Formula, Space group, Case, Theory, Result
alpha-Sn, -, "point defect Pd(Sn), 1 in 32", DFT-r2SCAN, density of states within about 0.4 eV of the Fermi energy 0.243 states/eV per atom
ZnMgSr, P-6m2, "(11-20) face, 4.8 Å film", DFT-PBEsol, mean NN distance 2.890 angstrom; distance between the top and bottom atomic planes of the slab 3.020 angstrom; closest atom–atom distance 2.711 angstrom
ZrY2N3, P-3m1, "(10-10) face, 8.7 Å film", vdW-DF3-opt2, density of states within about 0.2 eV of the Fermi energy 0.353 states/eV per atom
CrMoC2, P-3m1, "vanadium-for-chromium substitution (site 1 of 2), 1 in 8", DFT (LDA), density of states within about 0.4 eV of the Fermi energy 0.518 states/eV per atom